DFT results

aluminum nitride AlN, Ge_Al, charge -1 by hybrid DFT (HSE06) => germanium–nitrogen distance for the 3 closest nitrogen neighbors 2.01 angstrom, harmonic germanium–nitrogen stretch constant for the 3 closest nitrogen atoms 7.5 eV/Å², Ge–N distance (4th nearest N atom) 2.71 angstrom, spring constant along the line from germanium to the 4th closest nitrogen atom 0.8 eV/Å²
gallium nitride GaN, Ge_Ga, charge +1 by DFT (PBEsol) => germanium–nitrogen distance for the 4 closest nitrogen neighbors 1.90 angstrom, harmonic germanium–nitrogen stretch constant for the 4 closest nitrogen atoms 11.2 eV/Å²